First-principles data

## TlNiGaF6 (space group P312), Li_i^{0}, 27-atom cell
r2SCAN results
calculated maximum gap around the Fermi energy: 2.482 eV
calculated energy gap between occupied and unoccupied states: 0.000 eV

## Ga4NP2As (space group P-4m2)
HISS results
calculated maximum gap around the Fermi energy: 1.431 eV
calculated energy gap between occupied and unoccupied states: 1.431 eV

## BeCdZn2S4 (space group Cm), N_S (site 2 of 8), 6.25% N
HSE06 results
calculated maximum gap around the Fermi energy: 2.864 eV
calculated energy gap between occupied and unoccupied states: 0.000 eV

## SnSi6C7 (space group R3)
HSE06 results
calculated maximum gap around the Fermi energy: 2.355 eV
calculated energy gap between occupied and unoccupied states: 2.355 eV

## ordered In0.5Ga0.5S0.5Se0.5 (space group R3m), Co_In (next to 1 Ga and 3 S), 12.5% Co
CAM-B3LYP results
remark: doubtful
calculated maximum gap around the Fermi energy: 2.572 eV

## CdHgZnS3 (space group Pmm2), H_i^{0}, 24-atom cell
r²SCAN+D4 results
calculated maximum gap around the Fermi energy: 1.015 eV
calculated energy gap between occupied and unoccupied states: 0.000 eV

## Na2Mn3Cl8 (space group R-3m)
LDA results
calculated maximum gap around the Fermi energy: 1.417 eV
calculated energy gap between occupied and unoccupied states: 1.417 eV

## LaCO (space group C2/m), Gd_La, 1 in 8
LDA+U+SOC results
calculated maximum gap around the Fermi energy: 2.817 eV
calculated energy gap between occupied and unoccupied states: 2.817 eV